First-principles data

We ran HSE on the V$_\text{In}$-V$_\text{P}$ associate in indium monophosphide (charge -1, spin 1/2, about C3v symmetry, nucleus: P with 3 In at 2.51 to 2.53 Å, 4.83 Å from the atom with the most spin, mean of 3 alike) (remark: this charge is never the stable one; the isotropic part lacks core polarization) and found that its ³¹P HFC A$_{xx}$ (principal value of smallest magnitude) is 1.51 MHz, its ³¹P A-tensor principal component of second-largest magnitude is 1.63 MHz and its ³¹P A-tensor principal component of greatest magnitude is 3.85 MHz.